Simulation summary

We ran HSE06 on r2SCAN geometries on an H atom (neighbours Zn at 1.75 Å (which has 3 O), In at 1.88 Å (4 O); nearest O at 2.90 and 2.90 Å) at interstitial H (charge -1; as H on metal; nearest metals Zn at 1.7 Å, In at 1.9 Å, Zn at 2.9 Å, Zn at 3.4 Å and Ga at 3.5 Å) in amorphous In-Ga-Zn oxide (In:Ga:Zn = 2:1:3) (remark: such values missed their lab check, which had only other elements; a learned potential made the glass; usually not the lowest form at this charge; includes a lasting rearrangement of the glass) and found that its ²H quadrupole coupling C_Q (eQV_zz/h) is 0.063 MHz and its EFG asymmetry parameter η is 0.22.

When an H atom (neighbours Zn at 1.63 Å (which has 3 O), Zn at 1.74 Å (3 O); nearest O at 2.55 and 2.71 Å) at an O vacancy holding one H (charge -1; as H on metal; the missing O was bonded to 1 Ga and 3 Zn; nearest metals Zn at 1.7 Å, Zn at 1.9 Å, Ga at 2.2 Å, Zn at 2.6 Å and Ga at 3.2 Å) in amorphous Ga-Zn oxide (Ga:Zn = 1:1) is calculated with r2SCAN meta-GGA (remark: such values missed their lab check, which had only other elements; a learned potential made the glass; metals trap two of the electrons), the ²H quadrupole coupling C_Q (eQV_zz/h) is 0.075 MHz and the EFG asymmetry parameter η is 0.16.

When an H atom (of a hydroxyl; nearest O at 0.973 and 1.98 Å; its O has Ga at 2.05 Å (which has 6 O), In at 2.15 Å (6 O)) at interstitial H (charge +1; as a hydroxyl; nearest metals Ga at 2.2 Å, In at 2.6 Å, In at 3.0 Å, Ga at 3.1 Å and In at 3.2 Å) in amorphous indium gallium oxide with an atomic In:Ga ratio of 3:1 is calculated with HSE06 on r2SCAN geometries (remark: such values missed their lab check, which had only other elements; a learned potential made the glass), the ²H quadrupole coupling C_Q (eQV_zz/h) is 0.276 MHz and the EFG asymmetry parameter η is 0.07.

When an H atom (neighbours Zn at 1.64 Å (which has 2 O), In at 1.91 Å (6 O); nearest O at 2.35 and 2.39 Å) at an O vacancy with one H 2.3 Å away (charge -1; as H on metal; the missing O was bonded to 1 In and 2 Zn; the metals nearest to the vacant site are Zn at 1.5 Å, Zn at 1.6 Å, In at 1.8 Å, In at 3.0 Å and In at 3.7 Å) in amorphous In-Zn oxide (In:Zn = 5:1) is calculated with LAK on r2SCAN geometries (remark: such values missed their lab check, which had only other elements; a learned potential made the glass; it may ionize in a larger cell; metals trap two of the electrons, and in HSE06 such forms are almost never as stable as charge +1), the ²H quadrupole coupling C_Q (eQV_zz/h) is 0.069 MHz and the EFG asymmetry parameter η is 0.34.

We ran HSE06 on r2SCAN geometries on an H atom (neighbours In at 1.85 Å (which has 5 O), Zn at 2.03 Å (3 O); nearest O at 2.63 and 2.79 Å) at an O vacancy holding two H (charge 0; as two H on metals; the missing O was bonded to 2 In and 1 Zn; nearest metals Zn at 2.0 Å, In at 2.1 Å, Zn at 2.9 Å, In at 3.1 Å and Zn at 3.4 Å) in amorphous mixed oxide of indium, gallium and zinc in the atomic proportions 2:1:2 (remark: such values missed their lab check, which had only other elements; a learned potential made the glass; includes a lasting rearrangement of the glass) and found that its ²H quadrupole coupling C_Q (eQV_zz/h) is 0.037 MHz and its EFG asymmetry parameter η is 0.44.

We ran r2SCAN meta-GGA on an H atom (neighbours In at 1.83 Å (which has 5 O), In at 1.96 Å (5 O); nearest O at 2.52 and 2.53 Å) at an O vacancy with one H 3.3 Å away (charge -1; as H on metal; the missing O was bonded to 3 In; the metals nearest to the vacant site are In at 1.4 Å, In at 1.9 Å, In at 2.3 Å, In at 3.1 Å and In at 3.8 Å) in a-In2O3 (remark: such values missed their lab check, which had only other elements; a learned potential made the glass; metals trap two of the electrons, and in HSE06 such forms are almost never as stable as charge +1) and found that its ²H quadrupole coupling C_Q (eQV_zz/h) is 0.063 MHz and its EFG asymmetry parameter η is 0.23.

When an H atom (of a hydroxyl; nearest O at 0.974 and 1.98 Å; its O has Ga at 1.92 Å (which has 4 O), Zn at 2.12 Å (4 O), Zn at 2.34 Å (5 O)) at interstitial H (charge -1; as a hydroxyl; nearest metals Zn at 2.5 Å, Ga at 2.5 Å, Zn at 2.6 Å, Zn at 2.7 Å and Zn at 3.0 Å) in amorphous gallium zinc oxide with an atomic Ga:Zn ratio of 1:2 is calculated with LAK on r2SCAN geometries (remark: such values missed their lab check, which had only other elements; a learned potential made the glass; metals trap two of the electrons, and in HSE06 such forms are almost never as stable as charge +1; includes a lasting rearrangement of the glass), the ²H quadrupole coupling C_Q (eQV_zz/h) is 0.267 MHz and the EFG asymmetry parameter η is 0.05.

When an H atom (neighbours Ga at 1.74 Å (which has 3 O), Ga at 1.76 Å (3 O); nearest O at 2.68 and 2.69 Å) at an O vacancy holding one H (charge +1; as H on metal; the missing O was bonded to 1 In and 2 Ga; nearest metals Ga at 1.8 Å, Ga at 1.9 Å, In at 2.4 Å, Ga at 3.2 Å and Ga at 3.5 Å) in amorphous mixed oxide of indium, gallium and zinc in the atomic proportions 1:4:1 is calculated with HSE06 on r2SCAN geometries (remark: such values missed their lab check, which had only other elements; a learned potential made the glass), the ²H quadrupole coupling C_Q (eQV_zz/h) is 0.069 MHz and the EFG asymmetry parameter η is 0.37.

When an H atom (neighbours Ga at 1.63 Å (which has 4 O), Ga at 2.08 Å (4 O); nearest O at 2.34 and 2.38 Å) at an O vacancy holding one H (charge -1; as H on metal; the missing O was bonded to 2 Ga and 2 Zn; nearest metals Zn at 1.6 Å, Ga at 1.8 Å, Ga at 2.1 Å, Zn at 2.2 Å and Ga at 3.2 Å) in amorphous gallium zinc oxide with an atomic Ga:Zn ratio of 5:1 is calculated with HSE06 on r2SCAN geometries (remark: such values missed their lab check, which had only other elements; a learned potential made the glass; metals trap two of the electrons), the ²H quadrupole coupling C_Q (eQV_zz/h) is 0.054 MHz and the EFG asymmetry parameter η is 0.42.

When an H atom (neighbours Zn at 1.61 Å (which has 3 O), Zn at 1.73 Å (3 O); nearest O at 2.54 and 2.71 Å) at an O vacancy holding one H (charge +1; as H on metal; the missing O was bonded to 1 In and 3 Zn; nearest metals Zn at 2.1 Å, Zn at 2.2 Å, Zn at 2.4 Å, In at 2.4 Å and Zn at 3.1 Å) in amorphous indium zinc oxide with an atomic In:Zn ratio of 1:5 is calculated with HSE06 on r2SCAN geometries (remark: such values missed their lab check, which had only other elements; a learned potential made the glass), the ²H quadrupole coupling C_Q (eQV_zz/h) is 0.062 MHz and the EFG asymmetry parameter η is 0.55.

When an H atom (of a hydroxyl; nearest O at 0.976 and 2.04 Å; its O has Zn at 1.94 Å (which has 4 O), In at 2.14 Å (5 O)) at interstitial H (charge -1; as a hydroxyl; nearest metals Zn at 2.3 Å, In at 2.5 Å, Ga at 2.8 Å, In at 3.0 Å and Zn at 3.2 Å) in amorphous In-Ga-Zn oxide (In:Ga:Zn = 5:1:6) is calculated with HSE06 on r2SCAN geometries (remark: such values missed their lab check, which had only other elements; a learned potential made the glass; it may ionize in a larger cell; metals trap two of the electrons, and in HSE06 such forms are almost never as stable as charge +1; includes a lasting rearrangement of the glass), the ²H quadrupole coupling C_Q (eQV_zz/h) is 0.265 MHz and the EFG asymmetry parameter η is 0.08.

We ran LAK on r2SCAN geometries on an H atom (neighbours In at 1.73 Å (which has 4 O); nearest O at 2.47 and 2.52 Å) at an O vacancy with one H 2.9 Å away (charge -1; as H on metal; the missing O was bonded to 2 In, 1 Ga and 1 Zn; the metals nearest to the vacant site are Ga at 1.6 Å, In at 1.9 Å, Zn at 2.3 Å, In at 2.3 Å and Zn at 3.0 Å) in amorphous In-Ga-Zn oxide (In:Ga:Zn = 2:1:1) (remark: such values missed their lab check, which had only other elements; a learned potential made the glass; it may ionize in a larger cell; metals trap two of the electrons, and in HSE06 such forms are almost never as stable as charge +1) and found that its ²H quadrupole coupling C_Q (eQV_zz/h) is 0.063 MHz and its EFG asymmetry parameter η is 0.09.

We ran r2SCAN meta-GGA on an H atom (of a hydroxyl; nearest O at 0.991 and 1.71 Å; its O has In at 2.18 Å (which has 5 O), In at 2.22 Å (4 O), In at 2.59 Å (6 O)) at an O vacancy holding two H (charge +2; as one H on metal and a hydroxyl; the missing O was bonded to 4 In; nearest metals In at 1.9 Å, In at 2.4 Å, In at 2.5 Å, In at 2.9 Å and Zn at 3.5 Å) in amorphous indium zinc oxide with an atomic In:Zn ratio of 2:1 (remark: such values missed their lab check, which had only other elements; a learned potential made the glass) and found that its ²H quadrupole coupling C_Q (eQV_zz/h) is 0.216 MHz and its EFG asymmetry parameter η is 0.09.

When an H atom (neighbours Zn at 1.67 Å (which has 3 O), Ga at 1.92 Å (4 O), Zn at 2.11 Å (4 O); nearest O at 2.25 and 2.41 Å) at interstitial H (charge -1; as H on metal; nearest metals Zn at 1.7 Å, Ga at 1.9 Å, Zn at 2.1 Å, Ga at 2.4 Å and Zn at 2.9 Å) in amorphous mixed oxide of indium, gallium and zinc in the atomic proportions 1:3:6 is calculated with HSE06 on r2SCAN geometries (remark: such values missed their lab check, which had only other elements; a learned potential made the glass; usually not the lowest form at this charge), the ²H quadrupole coupling C_Q (eQV_zz/h) is 0.060 MHz and the EFG asymmetry parameter η is 0.27.

When an H atom (neighbours Ga at 1.55 Å (which has 4 O); nearest O at 2.47 and 2.57 Å) at interstitial H (charge -1; as H on metal; nearest metals Ga at 1.6 Å, In at 2.8 Å, In at 3.1 Å, In at 3.3 Å and Ga at 3.3 Å) in amorphous mixed oxide of indium, gallium and zinc in the atomic proportions 4:1:1 is calculated with HSE06 on r2SCAN geometries (remark: such values missed their lab check, which had only other elements; a learned potential made the glass; usually not the lowest form at this charge), the ²H quadrupole coupling C_Q (eQV_zz/h) is 0.080 MHz and the EFG asymmetry parameter η is 0.03.

We ran LAK on r2SCAN geometries on an H atom (of a hydroxyl; nearest O at 0.979 and 1.93 Å; its O has Zn at 2.00 Å (which has 5 O), In at 2.26 Å (6 O), In at 2.33 Å (6 O)) at an O vacancy holding two H (charge +2; as one H on metal and a hydroxyl; the missing O was bonded to 3 In and 1 Ga; nearest metals Ga at 1.8 Å, In at 2.2 Å, In at 2.5 Å, In at 2.8 Å and In at 3.6 Å) in amorphous In-Ga-Zn oxide (In:Ga:Zn = 10:1:1) (remark: such values missed their lab check, which had only other elements; a learned potential made the glass; includes a lasting rearrangement of the glass) and found that its ²H quadrupole coupling C_Q (eQV_zz/h) is 0.251 MHz and its EFG asymmetry parameter η is 0.04.

When an H atom (of a hydroxyl; nearest O at 0.986 and 1.72 Å; its O has In at 2.25 Å (which has 3 O), In at 2.27 Å (6 O), In at 2.34 Å (6 O)) at interstitial H (charge -1; as a hydroxyl; nearest metals In at 2.3 Å, Zn at 2.5 Å, In at 2.5 Å, In at 2.7 Å and Zn at 3.0 Å) in amorphous mixed oxide of indium, gallium and zinc in the atomic proportions 5:1:3 is calculated with HSE06 on r2SCAN geometries (remark: such values missed their lab check, which had only other elements; a learned potential made the glass; metals trap two of the electrons, and in HSE06 such forms are almost never as stable as charge +1; includes a lasting rearrangement of the glass), the ²H quadrupole coupling C_Q (eQV_zz/h) is 0.233 MHz and the EFG asymmetry parameter η is 0.04.

When an H atom (of a hydroxyl; nearest O at 0.973 and 2.04 Å; its O has Zn at 2.03 Å (which has 4 O), Ga at 2.09 Å (5 O), Zn at 2.09 Å (4 O)) at interstitial H (charge +1; as a hydroxyl; nearest metals Ga at 2.3 Å, Zn at 2.5 Å, Zn at 2.5 Å, Ga at 2.9 Å and Ga at 3.1 Å) in amorphous gallium zinc oxide with an atomic Ga:Zn ratio of 2:1 is calculated with LAK on r2SCAN geometries (remark: such values missed their lab check, which had only other elements; a learned potential made the glass), the ²H quadrupole coupling C_Q (eQV_zz/h) is 0.276 MHz and the EFG asymmetry parameter η is 0.03.

When an H atom (neighbours Ga at 1.82 Å (which has 4 O), In at 2.10 Å (5 O); nearest O at 2.35 and 2.55 Å) at interstitial H (charge -1; as H on metal; nearest metals Ga at 1.8 Å, In at 2.1 Å, Ga at 2.5 Å, Zn at 2.6 Å and Ga at 2.6 Å) in amorphous In-Ga-Zn oxide (In:Ga:Zn = 1:3:2) is calculated with HSE06 on r2SCAN geometries (remark: such values missed their lab check, which had only other elements; a learned potential made the glass; usually not the lowest form at this charge), the ²H quadrupole coupling C_Q (eQV_zz/h) is 0.025 MHz and the EFG asymmetry parameter η is 0.72.

When an H atom (of a hydroxyl; nearest O at 0.976 and 1.94 Å; its O has Ga at 1.88 Å (which has 4 O), Ga at 1.94 Å (5 O)) at interstitial H (charge +1; as a hydroxyl; nearest metals Ga at 2.5 Å, Ga at 2.5 Å, Ga at 2.8 Å, Ga at 2.9 Å and Ga at 3.2 Å) in amorphous Ga2O3 is calculated with r2SCAN meta-GGA (remark: such values missed their lab check, which had only other elements; a learned potential made the glass; includes a lasting rearrangement of the glass), the ²H quadrupole coupling C_Q (eQV_zz/h) is 0.261 MHz and the EFG asymmetry parameter η is 0.04.

We ran HSE06 on r2SCAN geometries on an H atom (neighbours Zn at 1.63 Å (which has 3 O), Zn at 1.70 Å (3 O); nearest O at 2.48 and 2.68 Å) at an O vacancy holding one H (charge -1; as H on metal; the missing O was bonded to 5 Zn; nearest metals Zn at 1.8 Å, Zn at 1.9 Å, Zn at 2.1 Å, Zn at 2.2 Å and Zn at 2.3 Å) in amorphous In-Zn oxide (In:Zn = 1:2) (remark: such values missed their lab check, which had only other elements; a learned potential made the glass; it may ionize in a larger cell; metals trap two of the electrons, and in HSE06 such forms are almost never as stable as charge +1) and found that its ²H quadrupole coupling C_Q (eQV_zz/h) is 0.062 MHz and its EFG asymmetry parameter η is 0.61.

We ran LAK on r2SCAN geometries on an H atom (neighbours Ga at 1.62 Å (which has 3 O), Ga at 1.80 Å (4 O); nearest O at 2.56 and 2.76 Å) at an O vacancy holding one H (charge -1; as H on metal; the missing O was bonded to 3 Ga; nearest metals Ga at 1.8 Å, Ga at 1.8 Å, Ga at 2.6 Å, Ga at 3.4 Å and Ga at 3.5 Å) in amorphous indium gallium oxide with an atomic In:Ga ratio of 1:5 (remark: such values missed their lab check, which had only other elements; a learned potential made the glass; metals trap two of the electrons, and in HSE06 such forms are almost never as stable as charge +1; includes a lasting rearrangement of the glass) and found that its ²H quadrupole coupling C_Q (eQV_zz/h) is 0.104 MHz and its EFG asymmetry parameter η is 0.03.

We ran r2SCAN meta-GGA on an H atom (of a hydroxyl; nearest O at 1.002 and 1.64 Å; its O has Ga at 1.84 Å (which has 4 O), In at 2.11 Å (6 O)) at an O vacancy holding two H (charge +2; as one H on metal and a hydroxyl; the missing O was bonded to 1 In, 1 Ga and 1 Zn; nearest metals Zn at 1.9 Å, Ga at 2.1 Å, In at 2.9 Å, Ga at 3.3 Å and Ga at 3.3 Å) in amorphous mixed oxide of indium, gallium and zinc in the atomic proportions 1:2:1 (remark: such values missed their lab check, which had only other elements; a learned potential made the glass) and found that its ²H quadrupole coupling C_Q (eQV_zz/h) is 0.185 MHz and its EFG asymmetry parameter η is 0.13.

We ran r2SCAN meta-GGA on an H atom (neighbours Zn at 1.68 Å (which has 3 O), In at 1.92 Å (5 O); nearest O at 2.70 and 2.81 Å) at an O vacancy holding one H (charge -1; as H on metal; the missing O was bonded to 2 In and 2 Zn; nearest metals Zn at 1.9 Å, In at 2.2 Å, In at 2.3 Å, Zn at 2.3 Å and Zn at 3.0 Å) in amorphous In-Ga-Zn oxide (In:Ga:Zn = 3:1:1) (remark: such values missed their lab check, which had only other elements; a learned potential made the glass; it may ionize in a larger cell; metals trap two of the electrons, and in HSE06 such forms are almost never as stable as charge +1) and found that its ²H quadrupole coupling C_Q (eQV_zz/h) is 0.067 MHz and its EFG asymmetry parameter η is 0.15.